First-principles data

Sc$_{4}$Ir$_{3}$Pt in P4/mmm was studied in r2SCAN, where its hyperbolic window width equals 0.00 eV and its interband ε$_{2}$ averaged over 800–2500 nm equals 46.

Within r2SCAN, Nb$_{5}$Mo$_{4}$Al in P4/mmm is found to have a hyperbolic window width of 0.00 eV and an interband ε$_{2}$ averaged over 800–2500 nm of 63.

Within r2SCAN, ErAu in Cmcm is found to have a hyperbolic window width of 0.00 eV and an interband ε$_{2}$ averaged over 800–2500 nm of 42.

Within r2SCAN, Ni2CuSn in Pmmn is found to have a hyperbolic window width of 0.00 eV and an interband ε$_{2}$ averaged over 800–2500 nm of 16.

Within r2SCAN, Nb$_{2}$RuPd in P4/mmm is found to have a hyperbolic window width of 0.00 eV and an interband ε$_{2}$ averaged over 800–2500 nm of 35.

Within r2SCAN, CaZr$_{4}$S$_{8}$ in R$\bar{3}$m is found to have a hyperbolic window width of 0.68 eV and an interband ε$_{2}$ averaged over 800–2500 nm of 0.93.

BaLa$_{3}$Mg$_{4}$ in Pmmm was studied in r2SCAN, where its hyperbolic window width equals 0.00 eV and its interband ε$_{2}$ averaged over 800–2500 nm equals 30.

Within r2SCAN, Ni$_{6}$Zn$_{5}$Ge in Immm is found to have a hyperbolic window width of 0.00 eV and an interband ε$_{2}$ averaged over 800–2500 nm of 24.

Within r2SCAN, MgAg2Zn2 in P4/mbm is found to have a hyperbolic window width of 0.00 eV and an interband ε$_{2}$ averaged over 800–2500 nm of 37.

Within r2SCAN, Sc$_{5}$Ni$_{2}$Pd in I4/mcm is found to have a hyperbolic window width of 0.00 eV and an interband ε$_{2}$ averaged over 800–2500 nm of 46.

Within r2SCAN, CaPt$_{2}$Sn$_{2}$ in P4/nmm is found to have a hyperbolic window width of 0.00 eV and an interband ε$_{2}$ averaged over 800–2500 nm of 38.

K$_{2}$YHfS$_{4}$ in P2/m was studied in r2SCAN, where its hyperbolic window width equals 0.86 eV and its interband ε$_{2}$ averaged over 800–2500 nm equals 0.81.

Within r2SCAN, Pt3Au7 in C2/m is found to have a hyperbolic window width of 0.00 eV and an interband ε$_{2}$ averaged over 800–2500 nm of 36.

Ca2RhGa in R3m was studied in r²SCAN+rVV10, where its hyperbolic window width equals 0.00 eV and its interband ε$_{2}$ averaged over 800–2500 nm equals 19.

Within r2SCAN, alpha-ThSi2-type LaSi2 in I41/amd is found to have a hyperbolic window width of 0.00 eV and an interband ε$_{2}$ averaged over 800–2500 nm of 30.

CaZn7Al5 in Imm2 was studied in r2SCAN, where its hyperbolic window width equals 0.00 eV and its interband ε$_{2}$ averaged over 800–2500 nm equals 79.